DFT results

The reaction Sr(Me2amd)* + F* + H(Me2amd)(g) → Sr(Me2amd)2* + HF(g) (Me2amd = N,N'-dimethylacetamidinate) at a top Sr atom (originally bonded to 7 F) on SrF2(111) slab (surface unit cell of 1.29 nm²) was studied in rev-vdW-DF2//r²SCAN+rVV10 (remark: not checked against measurements), where its reaction energy of the ligand's uptake equals 1.30 eV.